Computed values

crystal & symmetry & method & formation enthalpy [eV atom⁻¹] \\
\hline
Pd5TlAs & P4/mmm & r2SCAN & -0.38 \\
Ca2Cu7Al3 & P2/m & r2SCAN & -0.26 \\